Simulation summary

Task: estimate the DFT-PBEsol result for the band of the bend of OH bonded to Si (one mode per cell) at the reacting site before the step Mg-O-H* + Hf(NMe2)4 → Mg-O-Hf(NMe2)3* + HNMe2 (earlier: MgCp2 binds at O-H and loses Cp as CpH, then H2O replaces the grafted group's Cp with OH, releasing CpH) on α-cristobalite SiO2(101) with 4.9 single silanols per nm² (1.6 nm² cell) (remark: such values missed their lab check in r2SCAN+rVV10; other bonds also changed, which the equation doesn't show).
Answer: vibrational frequency in the harmonic approximation 1068 cm⁻¹

Task: estimate the DD-r²SCAN + one-dimensional multiphonon theory with HSE06 coupling result for interstitial N in C [Fd-3m] (net spin 0 μB at charge +1 and 1 μB at charge 0) (remark: such values missed their lab check badly, and real capture can be far faster).
Answer: direct NMP hole capture cross section, 300 K, charge state 0 5.9e-19 cm²